{"formula": "AcEuS2", "sg": "P4/mmm", "xc": "r2SCAN+rVV10", "imaginary dielectric function ε_2 (interband only) at 0.5 eV": 21, "imaginary dielectric function ε_2 (interband only) at 0.75 eV": 15, "imaginary dielectric function ε_2 (interband only) at 1 eV": 9.1, "imaginary dielectric function ε_2 (interband only) at 1.25 eV": 5.2, "imaginary dielectric function ε_2 (interband only) at 1.5 eV": 2.9, "imaginary dielectric function ε_2 (interband only) at 2 eV": 1.4}
{"formula": "Zr5La", "sg": "P-6m2", "xc": "DFT-r2SCAN", "imaginary dielectric function ε_2 (interband only) at 3 eV": 15, "imaginary dielectric function ε_2 (interband only) at 5 eV": 6.4}
{"formula": "ZrTiCo2", "sg": "Fm-3m", "xc": "DFT-r2SCAN", "imaginary dielectric function ε_2 (interband only) at 0.5 eV": 24, "imaginary dielectric function ε_2 (interband only) at 0.75 eV": 22, "imaginary dielectric function ε_2 (interband only) at 1 eV": 16, "imaginary dielectric function ε_2 (interband only) at 1.25 eV": 13, "imaginary dielectric function ε_2 (interband only) at 1.5 eV": 16, "imaginary dielectric function ε_2 (interband only) at 2 eV": 19}
{"formula": "H2ICl2", "sg": "C2/c", "xc": "r2SCAN+rVV10", "imaginary dielectric function ε_2 (interband only) at 0.5 eV": 0.11, "imaginary dielectric function ε_2 (interband only) at 0.75 eV": 0.02, "imaginary dielectric function ε_2 (interband only) at 1 eV": 0.01, "imaginary dielectric function ε_2 (interband only) at 1.25 eV": 0.00, "imaginary dielectric function ε_2 (interband only) at 1.5 eV": 0.03, "imaginary dielectric function ε_2 (interband only) at 2 eV": 0.04}
{"formula": "Rh2As", "sg": "Fm-3m", "xc": "DFT-r2SCAN", "imaginary dielectric function ε_2 (interband only) at 3 eV": 10, "imaginary dielectric function ε_2 (interband only) at 5 eV": 11}
{"formula": "SnAgPd4", "sg": "C2/m", "xc": "DFT-r2SCAN", "imaginary dielectric function ε_2 (interband only) at 0.5 eV": 65, "imaginary dielectric function ε_2 (interband only) at 0.75 eV": 34, "imaginary dielectric function ε_2 (interband only) at 1 eV": 26, "imaginary dielectric function ε_2 (interband only) at 1.25 eV": 20, "imaginary dielectric function ε_2 (interband only) at 1.5 eV": 18, "imaginary dielectric function ε_2 (interband only) at 2 eV": 13}
{"formula": "WHf2Si2", "sg": "P4/mbm", "xc": "DFT-r2SCAN", "imaginary dielectric function ε_2 (interband only) at 0.5 eV": 62, "imaginary dielectric function ε_2 (interband only) at 0.75 eV": 40, "imaginary dielectric function ε_2 (interband only) at 1 eV": 32, "imaginary dielectric function ε_2 (interband only) at 1.25 eV": 29, "imaginary dielectric function ε_2 (interband only) at 1.5 eV": 30, "imaginary dielectric function ε_2 (interband only) at 2 eV": 20}
{"formula": "Ca5Pt2Ag2", "sg": "Cmce", "xc": "DFT-r2SCAN", "imaginary dielectric function ε_2 (interband only) at 3 eV": 6.1, "imaginary dielectric function ε_2 (interband only) at 5 eV": 3.6}
{"formula": "PdRh3Sc4", "sg": "P4/mmm", "xc": "DFT-r2SCAN", "imaginary dielectric function ε_2 (interband only) at 0.5 eV": 92, "imaginary dielectric function ε_2 (interband only) at 0.75 eV": 43, "imaginary dielectric function ε_2 (interband only) at 1 eV": 24, "imaginary dielectric function ε_2 (interband only) at 1.25 eV": 17, "imaginary dielectric function ε_2 (interband only) at 1.5 eV": 14, "imaginary dielectric function ε_2 (interband only) at 2 eV": 9.6}
{"formula": "SnIn5Sr2", "sg": "I4mm", "xc": "DFT-r2SCAN", "imaginary dielectric function ε_2 (interband only) at 3 eV": 12, "imaginary dielectric function ε_2 (interband only) at 5 eV": 4.3}
{"formula": "MgZn5Ga6", "sg": "P2/m", "xc": "DFT-r2SCAN", "imaginary dielectric function ε_2 (interband only) at 3 eV": 6.6, "imaginary dielectric function ε_2 (interband only) at 5 eV": 1.4}
{"formula": "Hf3Co2Zn3", "sg": "P-62m", "xc": "DFT-r2SCAN", "imaginary dielectric function ε_2 (interband only) at 0.5 eV": 98, "imaginary dielectric function ε_2 (interband only) at 0.75 eV": 60, "imaginary dielectric function ε_2 (interband only) at 1 eV": 38, "imaginary dielectric function ε_2 (interband only) at 1.25 eV": 30, "imaginary dielectric function ε_2 (interband only) at 1.5 eV": 22, "imaginary dielectric function ε_2 (interband only) at 2 eV": 21}
{"formula": "AlCrRu2", "sg": "P4/mmm", "xc": "DFT-r2SCAN", "imaginary dielectric function ε_2 (interband only) at 0.5 eV": 53, "imaginary dielectric function ε_2 (interband only) at 0.75 eV": 34, "imaginary dielectric function ε_2 (interband only) at 1 eV": 36, "imaginary dielectric function ε_2 (interband only) at 1.25 eV": 37, "imaginary dielectric function ε_2 (interband only) at 1.5 eV": 35, "imaginary dielectric function ε_2 (interband only) at 2 eV": 30}
{"formula": "Zr10Bi3Sb3", "sg": "P-62m", "xc": "DFT-r2SCAN", "imaginary dielectric function ε_2 (interband only) at 3 eV": 14, "imaginary dielectric function ε_2 (interband only) at 5 eV": 11}
{"formula": "IrRh5Nb4", "sg": "P-1", "xc": "DFT-r2SCAN", "imaginary dielectric function ε_2 (interband only) at 3 eV": 25, "imaginary dielectric function ε_2 (interband only) at 5 eV": 13}
{"formula": "Al3Co2", "sg": "I4/mmm", "xc": "DFT-r2SCAN", "imaginary dielectric function ε_2 (interband only) at 0.5 eV": 21, "imaginary dielectric function ε_2 (interband only) at 0.75 eV": 12, "imaginary dielectric function ε_2 (interband only) at 1 eV": 15, "imaginary dielectric function ε_2 (interband only) at 1.25 eV": 18, "imaginary dielectric function ε_2 (interband only) at 1.5 eV": 17, "imaginary dielectric function ε_2 (interband only) at 2 eV": 16}
{"formula": "Rh4SrSb12", "sg": "Im-3", "xc": "DFT-r2SCAN", "imaginary dielectric function ε_2 (interband only) at 0.5 eV": 33, "imaginary dielectric function ε_2 (interband only) at 0.75 eV": 20, "imaginary dielectric function ε_2 (interband only) at 1 eV": 7.4, "imaginary dielectric function ε_2 (interband only) at 1.25 eV": 6.9, "imaginary dielectric function ε_2 (interband only) at 1.5 eV": 11, "imaginary dielectric function ε_2 (interband only) at 2 eV": 26}
{"formula": "Ni9CuZn2", "sg": "P4/mmm", "xc": "DFT-r2SCAN", "imaginary dielectric function ε_2 (interband only) at 3 eV": 9.5, "imaginary dielectric function ε_2 (interband only) at 5 eV": 7.4}
{"formula": "CuRhHfMg", "sg": "F-43m", "xc": "DFT-r2SCAN", "imaginary dielectric function ε_2 (interband only) at 0.5 eV": 112, "imaginary dielectric function ε_2 (interband only) at 0.75 eV": 42, "imaginary dielectric function ε_2 (interband only) at 1 eV": 23, "imaginary dielectric function ε_2 (interband only) at 1.25 eV": 11, "imaginary dielectric function ε_2 (interband only) at 1.5 eV": 7.1, "imaginary dielectric function ε_2 (interband only) at 2 eV": 7.0}
{"formula": "CoMgY2La", "sg": "P4/mmm", "xc": "DFT-r2SCAN", "imaginary dielectric function ε_2 (interband only) at 3 eV": 10, "imaginary dielectric function ε_2 (interband only) at 5 eV": 4.5}
{"formula": "Pt2Pd5Mo", "sg": "Pbam", "xc": "DFT-r2SCAN", "imaginary dielectric function ε_2 (interband only) at 0.5 eV": 112, "imaginary dielectric function ε_2 (interband only) at 0.75 eV": 95, "imaginary dielectric function ε_2 (interband only) at 1 eV": 94, "imaginary dielectric function ε_2 (interband only) at 1.25 eV": 74, "imaginary dielectric function ε_2 (interband only) at 1.5 eV": 64, "imaginary dielectric function ε_2 (interband only) at 2 eV": 35}
{"formula": "Al3AuSr3Si2", "sg": "P-62m", "xc": "DFT-r2SCAN", "imaginary dielectric function ε_2 (interband only) at 0.5 eV": 6.9, "imaginary dielectric function ε_2 (interband only) at 0.75 eV": 11, "imaginary dielectric function ε_2 (interband only) at 1 eV": 20, "imaginary dielectric function ε_2 (interband only) at 1.25 eV": 31, "imaginary dielectric function ε_2 (interband only) at 1.5 eV": 34, "imaginary dielectric function ε_2 (interband only) at 2 eV": 29}
{"formula": "CaBaN", "sg": "P3m1", "xc": "r2SCAN+rVV10", "imaginary dielectric function ε_2 (interband only) at 0.5 eV": 0.00, "imaginary dielectric function ε_2 (interband only) at 0.75 eV": 0.64, "imaginary dielectric function ε_2 (interband only) at 1 eV": 3.5, "imaginary dielectric function ε_2 (interband only) at 1.25 eV": 3.0, "imaginary dielectric function ε_2 (interband only) at 1.5 eV": 1.8, "imaginary dielectric function ε_2 (interband only) at 2 eV": 2.4}
{"formula": "Sn4Pt4La3", "sg": "Immm", "xc": "DFT-r2SCAN", "imaginary dielectric function ε_2 (interband only) at 0.5 eV": 60, "imaginary dielectric function ε_2 (interband only) at 0.75 eV": 35, "imaginary dielectric function ε_2 (interband only) at 1 eV": 22, "imaginary dielectric function ε_2 (interband only) at 1.25 eV": 28, "imaginary dielectric function ε_2 (interband only) at 1.5 eV": 24, "imaginary dielectric function ε_2 (interband only) at 2 eV": 19}
{"formula": "LaPdAl", "sg": "Pnma", "xc": "DFT-r2SCAN", "imaginary dielectric function ε_2 (interband only) at 3 eV": 11, "imaginary dielectric function ε_2 (interband only) at 5 eV": 7.3}
{"formula": "Zr5Sn3O", "sg": "P63/mcm", "xc": "DFT-r2SCAN", "imaginary dielectric function ε_2 (interband only) at 0.5 eV": 51, "imaginary dielectric function ε_2 (interband only) at 0.75 eV": 30, "imaginary dielectric function ε_2 (interband only) at 1 eV": 21, "imaginary dielectric function ε_2 (interband only) at 1.25 eV": 19, "imaginary dielectric function ε_2 (interband only) at 1.5 eV": 18, "imaginary dielectric function ε_2 (interband only) at 2 eV": 20}
{"formula": "Sn5Sb4As", "sg": "I4/mmm", "xc": "r2SCAN+rVV10", "imaginary dielectric function ε_2 (interband only) at 0.5 eV": 47, "imaginary dielectric function ε_2 (interband only) at 0.75 eV": 18, "imaginary dielectric function ε_2 (interband only) at 1 eV": 50, "imaginary dielectric function ε_2 (interband only) at 1.25 eV": 83, "imaginary dielectric function ε_2 (interband only) at 1.5 eV": 45, "imaginary dielectric function ε_2 (interband only) at 2 eV": 25}
{"formula": "AlZn5Cu4", "sg": "C2/m", "xc": "DFT-r2SCAN", "imaginary dielectric function ε_2 (interband only) at 3 eV": 11, "imaginary dielectric function ε_2 (interband only) at 5 eV": 5.1}
{"formula": "PtSc2Si", "sg": "Amm2", "xc": "DFT-r2SCAN", "imaginary dielectric function ε_2 (interband only) at 3 eV": 13, "imaginary dielectric function ε_2 (interband only) at 5 eV": 9.4}
{"formula": "TmAgSn", "sg": "P-62m", "xc": "DFT-r2SCAN", "imaginary dielectric function ε_2 (interband only) at 0.5 eV": 17, "imaginary dielectric function ε_2 (interband only) at 0.75 eV": 17, "imaginary dielectric function ε_2 (interband only) at 1 eV": 19, "imaginary dielectric function ε_2 (interband only) at 1.25 eV": 23, "imaginary dielectric function ε_2 (interband only) at 1.5 eV": 23, "imaginary dielectric function ε_2 (interband only) at 2 eV": 19}
{"formula": "AlB", "sg": "R3m", "xc": "DFT-r2SCAN", "imaginary dielectric function ε_2 (interband only) at 0.5 eV": 11, "imaginary dielectric function ε_2 (interband only) at 0.75 eV": 23, "imaginary dielectric function ε_2 (interband only) at 1 eV": 39, "imaginary dielectric function ε_2 (interband only) at 1.25 eV": 55, "imaginary dielectric function ε_2 (interband only) at 1.5 eV": 50, "imaginary dielectric function ε_2 (interband only) at 2 eV": 26}
{"formula": "beta-USi2", "sg": "P6/mmm", "xc": "DFT-r2SCAN", "imaginary dielectric function ε_2 (interband only) at 0.5 eV": 83, "imaginary dielectric function ε_2 (interband only) at 0.75 eV": 61, "imaginary dielectric function ε_2 (interband only) at 1 eV": 50, "imaginary dielectric function ε_2 (interband only) at 1.25 eV": 37, "imaginary dielectric function ε_2 (interband only) at 1.5 eV": 31, "imaginary dielectric function ε_2 (interband only) at 2 eV": 22}